{"compound": "NH3* dissociation to NH2* + H* on F/Mo(110) with 10.7 F atoms/nm²", "system": "surface cell area 1.12 nm²", "method": "harmonic transition-state theory on RPBE//rev-vdW-DF2", "remark": "the layer has a lower arrangement that the search missed; the barrier may be too high, as the path starts above the reactants' lowest state", "log₁₀ of the forward rate constant k_f (s⁻¹) at 200 °C": 4.1, "log₁₀ of the forward rate constant k_f (s⁻¹) at 300 °C": 5.6, "log₁₀ of the forward rate constant k_f (s⁻¹) at 400 °C": 6.6, "log₁₀(k_−1/s⁻¹), reverse step, per site with θ = 1 for each reacting adsorbate, T = 300 °C": 2.2}
{"compound": "elementary step HCOOH* → CHOH* + O* over Ru(0001) in the presence of 1.3 adsorbed PhEt molecules per nm²", "system": "1.59 nm² cell, PhEt: ethylbenzene", "method": "harmonic transition-state theory on rev-vdW-DF2", "remark": "this method missed its lab check on clean surfaces' barriers", "log₁₀ of the forward rate constant k_f (s⁻¹) at 200 °C": 6.9, "log₁₀ of the forward rate constant k_f (s⁻¹) at 300 °C": 7.8, "log₁₀ of the forward rate constant k_f (s⁻¹) at 400 °C": 8.4}